First-principles data

When the reaction MoOF3* + H2 → MoHOF2* + HF on amorphous SiO2 surface of 4.1 OH/nm² carrying the O-MoOF3* product of the MoOF4 step O-H* + MoOF4 → O-MoOF3* + HF (1.45 nm² cell, gas at 10 Pa) is calculated with transition-state theory on r2SCAN+rVV10 (remark: not checked against measurements; one patch of a glass that a learned potential made; the slab has a lower form), the log10 of the net turnover frequency in s⁻¹ at 150 °C, neglecting competing reactions is -17.4, the log10 of the net turnover frequency in s⁻¹ at 250 °C, neglecting competing reactions is -13.6, the log10 of the net turnover frequency in s⁻¹ at 350 °C, neglecting competing reactions is -11.1 and the log10 of the net turnover frequency in s⁻¹ at 450 °C, neglecting competing reactions is -9.2.

We ran PBEsol ΔSCF on HSE06 geometries on a Si atom (bonded to 2 O at 1.62 to 1.65 Å and 2 Si at 2.38 to 2.40 Å; 0.3 Å into the Si0.5Ge0.5 from the Si0.5Ge0.5/SiO2 interface at the channel's lower face) in a stack of Si0.5Ge0.5(001) channel strained to Si with HfO2/SiO2 as gate dielectric (remark: atoms' shifts narrowly missed their lab check; one small model of the interface; the alloy is an ordered stand-in; the frozen core made Si's shifts 12% too large in test molecules) and found that its Si 2p binding energy shift relative to the average inside the Si0.5Ge0.5 layer is 1.57 eV, its initial-state shift ΔE_B of the Si 2p level relative to its mean in the interior of the Si0.5Ge0.5 is 0.85 eV and its total minus initial-state Si 2p core-level shift (both relative to the mean line inside the Si0.5Ge0.5) is 0.72 eV.

When Mg-Ti co-doped wurtzite AlN with 16.7% Mg and 16.7% Ti on the cation sites ((0001) film at +2% biaxial strain, one quasi-random Al32Mg8Ti8N48 cell) is calculated with DFT (PBEsol) (remark: not checked against measurements), the cell parameter a is 3.257 angstrom and the lattice constant c is 4.891 angstrom.

We ran r2SCAN-D4//rev-vdW-DF2 on solid C16H48SSi8 (SMILES C[Si](C)(C)[Si]1([Si](C)(C)C)S[Si]([Si](C)(C)C)([Si](C)(C)C)[Si](C)(C)[Si]1(C)C) (molecular crystal, space group P2/c, 2 formula units per primitive cell) (remark: the same calculation in rev-vdW-DF2 missed its lab check on differences between like compounds) and found that its magnitude of the static lattice energy (vibrations neglected) is 117.7 kJ/mol, its approximate solid-to-gas enthalpy change at 298 K (static energy change − 2RT) is 112.7 kJ/mol and its change in D4 dispersion energy on sublimation (static, gas minus crystal) is 91.2 kJ/mol.